Computed values

## Sr2NBr (space group R-3m)
r2SCAN shifted to the HSE06 gap results
n(0): 2.10
ion-clamped dielectric constant: 4.40
RI at 589 nm: 2.21
Δn (long-wavelength limit): 0.023
589 nm birefringence: 0.024
V-number: 11

## N3RaW (space group C2/m)
r2SCAN shifted to the HSE06 gap results
n(0): 2.72
ion-clamped dielectric constant: 7.42
RI at 589 nm: 3.32
Δn (long-wavelength limit): 0.694
589 nm birefringence: 1.358
photon energy hν at the 1 per micron onset of direct absorption: 2.16 eV